Simulation summary

FeZnZr2 (#123) | SevenNet-l3i5 (machine-learned potential) (remark: doubtful: it relaxed to a cell whose proportions differ from the given one's by over 8%) | formation energy: -0.30 eV per atom